Computed values

Crystal, Symmetry, System, Functional, Remark, Result
NaLiO2, P63/mmc, "(11-20) surface, 8.2 Å film", PBEsol, -, ionization potential 3.62 eV
Mo₂RuAl₅, "P4/mmm, No. 123", "neutral Ru vacancy, 32-atom supercell, elemental reference states", mBEEF, doubtful: it includes the strain energy of another functional's geometry, E_f 0.66 eV
Rb₃HCl₂, -, "(112̄0) thin film, ≈9-Å-thick layer, film plane {110} in the underlying cubic frame, outermost Rb exchanged for Tl", HSE06, -, theoretical minimum direct band gap 3.722 eV
Cr4AuGeC2, P-6m2, "Sb substituting for Cr (site 2 of 2), 1 in 16", HSE06, doubtful: it includes the strain energy of another functional's geometry, substitution energy E_sub -11.08 eV
epsilon-FeSi-type nickel monosilicide, -, "substitutional Co on the Ni site, substituted fraction x = 1/16", PBEsol, -, substitution energy E_sub -0.55 eV
V₃Al, "P4/mmm, No. 123", "substitutional Ta on the vanadium site (9-fold site), 4.17% Ta doping", PBEsol, -, electronic density of states near the Fermi level (within about 0.4 eV) 0.859 states/eV per atom
RbHgBr3, C2/m, "(001) surface, 5.1 Å film", PBEsol, -, surface energy per unit area 0.06 J/m²
Ti₅W, "Cmmm, No. 65", -, r2SCAN-L, -, atomic volume 17.0 Å3/atom